Simulation summary

Task: estimate the r²SCAN+rVV10 result for In4Ga3O9(AsO4) [R-3].
Answer: shear modulus 53 GPa and Young's modulus 139 GPa

Task: estimate the r²SCAN+rVV10 result for Cs2SnTeSe2 [C2/m].
Answer: volume 42.6 Å³ per atom

Task: estimate the r²SCAN result for CuNi40IrTe32 [Pm] (remark: the magnetic order is undecided).
Answer: largest atomic moment 0.51 μB, magnetisation 0.04 T, size of the spin polarisation at Fermi level 0.00 % and lead of parallel spins over the best other order -2 meV per magnetic atom

Task: estimate the GW (G0W0@r²SCAN) result for Na3BO3 [P63/m].
Answer: computed band gap 6.07 eV